DFT results

- m-hafnium dioxide, Ni_i center, total spin moment of 1 μB in the +1 charge state and 0 μB in the 0 charge state: r²SCAN (remark: a lower electronic state was found; one vibration describes it poorly; such values missed their lab check) Huang Rhys factor (charge +1, from the geometry of charge 0) 72, effective phonon energy (charge +1, along the +1/0 configuration coordinate) 20 meV, Huang Rhys factor (charge 0, from the geometry of charge +1) 73, effective phonon energy (charge 0, along the +1/0 configuration coordinate) 22 meV
- wurtzite AlN (P63mc), O on N's site, net spin 1 μB at charge 0 and 0 μB at charge -1: HSE06 (remark: one charge is never the lowest (negative U); one vibration describes it poorly; such values missed their lab check) Huang Rhys factor (charge 0, from the geometry of charge -1) 37, effective phonon energy (charge 0, along the 0/-1 configuration coordinate) 37 meV, Huang Rhys factor (charge -1, from the geometry of charge 0) 31, effective phonon energy (charge -1, along the 0/-1 configuration coordinate) 38 meV, emission width at 0 K (hole capture at charge -1) 0.56 eV
- alpha-aluminium oxide, Zn_Al–H_i, M_tot = 0 μ_B at q = 0, M_tot = 1 μ_B at q = -1, metastable state at q = -1: HSE06 (remark: one charge is never the lowest (negative U); one vibration describes it poorly; such values missed their lab check) Huang Rhys factor (charge 0, from the geometry of charge -1) 40, effective phonon energy (charge 0, along the 0/-1 configuration coordinate) 115 meV, effective phonon energy (charge -1, along the 0/-1 configuration coordinate) 59 meV, emission width at 0 K (hole capture at charge -1) 0.66 eV
- cuprite dicopper oxide, H_i center, M_tot = 1 μ_B at q = 0, M_tot = 0 μ_B at q = -1, metastable state at q = 0: HISS (remark: one vibration describes it poorly; such values missed their lab check) Huang Rhys factor (charge 0, from the geometry of charge -1) 27, effective phonon energy (charge 0, along the 0/-1 configuration coordinate) 17 meV, Huang Rhys factor (charge -1, from the geometry of charge 0) 20, effective phonon energy (charge -1, along the 0/-1 configuration coordinate) 17 meV, emission width at 0 K (electron capture at charge 0) 0.15 eV, emission width at 0 K (hole capture at charge -1) 0.16 eV